Computed values

At the r2SCAN+rVV10 level, the band of the O-H stretch of weakly hydrogen-bonded OH bonded to Si (the higher in wavenumber of 2 such; one mode per cell) at the reacting site before the step O-H* + Ir(MeCp)(chd) → O-Ir(chd)* + MeCpH (chd = 1,3-cyclohexadiene) on α-cristobalite SiO₂(101) with a single-silanol density of 4.9 nm⁻² (slab model with a cell area of 1.6 nm²) (remark: not checked against measurements) shows an infrared intensity (per cell, field normal to the surface) of 4.2 km/mol.